First-principles data

Crystal  Space group  Theory  me* [m_0]
RaLi2SiS4  I-42m  DFT (r2SCAN)  0.46
Hg2LiRbF8  P-1  DFT (r2SCAN)  20.00
NH4CrF4  P42/mbc  r2SCAN+U+rVV10  1.40
CaFeVP4O14  P1  r2SCAN+U  45.00
TlHg5Cl11  C2/m  r2SCAN+rVV10  0.60
NaAgMnCl6  C2  r2SCAN+U+rVV10  19.00
C14H8MnN8  C2/c  r2SCAN+rVV10  6.30
SnBaS2  Pmn21  r2SCAN+rVV10  0.38
CuBaO2Br  Cmcm  DFT (r2SCAN)  2.20
GdRbSe4  P4/nbm  r2SCAN+rVV10  0.55
Cu2O3  Fdd2  DFT (r2SCAN)  1.30
In4AsP3  P-43m  r2SCAN+rVV10  0.07
PuULa2N6  P21/c  DFT (r2SCAN)  4.00
PaSc2Na2S6  C2/m  DFT (r2SCAN)  1.40
Cs2US3  C2/m  r2SCAN+rVV10  14.00
TcLa2O5  I4/m  DFT (r2SCAN)  7.50
SrK2I2Cl2  I4/mmm  r2SCAN+rVV10  0.39
Mg2BaS3  Immm  DFT (r2SCAN)  0.47
La2Ca3SrSb2O12  P1  DFT (r2SCAN)  0.66
Cu2YLa3O8  P4mm  DFT (r2SCAN)  0.78
K2TiSeS2  Cmcm  r2SCAN+rVV10  0.99
Sr5Te4S  I4/mmm  r2SCAN+rVV10  0.38
MoFeBa2O6  Immm  r2SCAN+U  1.40
SiP2O7  P63/m  DFT (r2SCAN)  0.53
Ga2MgO4  R3m  DFT (r2SCAN)  0.29
K3RbCs2Br6  C2/m  r2SCAN+rVV10  0.39
CuAgLa2O2S2  P-4m2  DFT (r2SCAN)  0.43
VMnO3  P-1  r2SCAN+U  7.60
Na2VO(P2O7)  P4bm  r2SCAN+U  23.00
KCeMo2O8  P-3m1  r2SCAN+U  2.90
PuNpK2Se4  P2/m  r2SCAN+rVV10  9.50
Sn3MnK2O8  R3m  r2SCAN+U  0.41